First-principles data

HSE06 gives Bi replacing vanadium (Bi_V) in hexagonal Ta4VN5 (P-6m2, #187) (1/4 substitution) a density of states within about 0.4 eV of the Fermi level of 0.115 states/eV per atom. MS0 predicts that Ni replacing Rh (Ni_Rh) in cubic LiScRhSb (F-43m, #216) (1/8 substitution) (remark: doubtful: it includes the strain energy of another functional's geometry) has a substitution energy of 1.90 eV. HSE06 predicts that B replacing Ga (B_Ga) (site 5 of 5) in orthorhombic Ga7AlP6As2 (Cmm2, #35) (7.14% B doping) has a lattice constant a of 7.732 Å, a lattice constant b of 7.731 Å, a lattice constant c of 10.89 Å, a mean distance from the doped site to its 4 nearest neighbours of 2.069 Å and a change in volume per atom of -3.264 %. rVV10 gives monoclinic IrSnSe4 (C2/m, #12) a bulk modulus of 46 GPa. LDA predicts that the (10-10) surface of Au7Ag2 (P-31m) (8.6 Å film) (remark: doubtful: it includes the strain energy of another functional's geometry) has a surface energy of 1.62 J/m². HISS gives a 2D slab of Zr3Se4Te2 (remark: doubtful) an electron affinity of 4.87 eV. HSE06 gives Ru replacing Hf (Ru_Hf) in rock salt HfC (1/16 substitution) a density of states within about 0.4 eV of the Fermi level of 0.244 states/eV per atom. rMS-RPBEl predicts that the tetragonal V7Rh (100) surface (I4/mmm, #139) (film 10.4 angstroms in thickness) has a density of states within about 0.2 eV of the Fermi level of 0.978 states/eV per atom. HSE06 gives tetragonal KCuH2 (I-42d, #122) a lattice constant a of 5.403 Å, a lattice constant c of 7.578 Å, a density of 3.142 g/cm³, a mean distance to the nearest neighbour of 1.983 Å and a mean distance from K to its 4 nearest neighbours of 2.865 Å. PET-OMat-S (machine-learned potential) predicts that tetragonal TaNbCrFe (P4mm, #99) has an elastic constant C44 of 55.96 GPa, a Poisson's ratio (Hill average) of 0.338, a longitudinal speed of sound in a polycrystal of 5.220 km/s, a transverse speed of sound in a polycrystal of 2.583 km/s and an elastic Debye temperature of 353.4 K. rev-vdW-DF2 predicts that the tetragonal MgHfZn (100) surface (P4/nmm, #129) (film 4.8 angstroms in thickness) has a work function of 3.65 eV. PBEsol+DMFT gives neutral Au on the In site (Au_In) in tetragonal CrAu6In (P4/mmm, #123) (32-atom supercell) (remark: not the ground state) a largest lasting moment of a d shell in the paramagnet of 4.518 μB and a largest instantaneous moment of a d shell of 4.576 μB. WC gives the (010) surface of La4Br5Cl (C2/m) (8.0 Å film) a density of states within about 0.2 eV of the Fermi level of 0.874 states/eV per atom. r²SCAN gives rhombohedral IrRh2Pt (R-3m, #166) an energy of formation of -0.03 eV per atom. OFR2 gives orthorhombic Au2Cu4MgZn (C222, #21) a density of states within about 0.4 eV of the Fermi level of 0.291 states/eV per atom. r²SCAN predicts that a neutral Al-on-Ti antisite (site 2 of 2) in Ti4GaAlN2 (P-6m2) (32-atom cell) has a mean outward shift of the defect site's first shell of neighbours of -0.050 Å and a largest shift of a host atom of 0.051 Å. HSE06 predicts that the tetragonal Hf5Co4Pd (101) surface (P4/mmm, #123) (film 9.2 angstroms in thickness) (remark: doubtful: it includes the strain energy of another functional's geometry) has a surface energy of 2.46 J/m². GFN1-xTB (tight binding) predicts that 1T-NbS2 (P-3m1, #164) has a volume of 15.3 Å³ per atom. r2SCAN+rVV10 gives neutral Cr on the Pt site (Cr_Pt) (next to 4 Cr and 8 Pt) in tetragonal CrPt6Au (P4/mmm, #123) (32-atom supercell) a density of states within about 0.4 eV of the Fermi level of 0.966 states/eV per atom, a spin polarisation near the Fermi level of 34.46 % and a largest spin moment on one atom of 2.950 μB. r²SCAN gives Sb replacing S (Sb_S) in tetragonal Al2SSe2 (I41md, #109) (1/6 substitution) a lattice constant a of 7.035 Å, a lattice constant c of 11.15 Å, a mean distance from the doped site to its 2 nearest neighbours of 2.626 Å and a change in volume per atom of 0.784 %. PBEsol gives cubic Hf4Ir3RhAs4 (P-43m, #215) a calculated band gap of 0.00 eV. Stillinger-Weber (force field) predicts that orthorhombic CdHg3ZnSe5 (Imm2, #44) has a shear modulus (Hill average) of 22.16 GPa, a Young's modulus (Hill average) of 58.56 GPa, a Poisson's ratio (Hill average) of 0.321, a longitudinal speed of sound in a polycrystal of 3.404 km/s, a transverse speed of sound in a polycrystal of 1.748 km/s and an elastic Debye temperature of 194.6 K. r²SCAN predicts that a (100) film of VZnGa2 (about 9 Å thick) (remark: doubtful) has a work function of 4.51 eV. rev-vdW-DF2 predicts that neutral Ru on the Ir site (Ru_Ir) in orthorhombic Mo5RuIrAl (Pmm2, #25) (32-atom supercell) has a density of states within about 0.4 eV of the Fermi level of 0.657 states/eV per atom. HSE06 predicts that Ti substituting for V in VMo2CrN4 (P3m1) (1 in 4) (remark: doubtful: it includes the strain energy of another functional's geometry) has a substitution energy of -2.93 eV. HSE06 gives the tetragonal B2NP (100) surface (P-4m2, #115) (film 10.1 angstroms in thickness) a calculated smallest direct gap of 1.547 eV. r²SCAN gives neutral La on the Ba site (La_Ba) in monoclinic BaLaF5 (C2/c, #15) (28 atoms per supercell, pure elements as reference) a defect formation energy of 1.66 eV. PBEsol predicts that tetragonal Ir2CuO6 (P42/mnm, #136) has an elastic constant C33 of 471.8 GPa, an elastic constant C44 of 90.35 GPa and a Poisson's ratio (Hill average) of 0.371. r²SCAN predicts that triclinic Ta4Pd (P-1, #2) has a lattice constant a of 3.384 Å, a lattice constant b of 5.346 Å, a lattice constant c of 5.351 Å, a density of 15.82 g/cm³, a mean distance to the nearest neighbour of 2.813 Å and a mean distance from Pd to its 14 nearest neighbours of 3.025 Å. PBEsol predicts that hexagonal ordered Ta0.125Nb0.875N (P-6m2, #187) has an energy of formation of -1.31 eV per atom. LDA predicts that Nb replacing Mg (Nb_Mg) in AlB2-type MgB2 (P6/mmm, #191) (12.5% Nb doping) has a density of states within about 0.4 eV of the Fermi level of 0.282 states/eV per atom. r²SCAN gives trigonal IrRu3Cu2 (P-3m1, #164) a calculated band gap of 0.00 eV.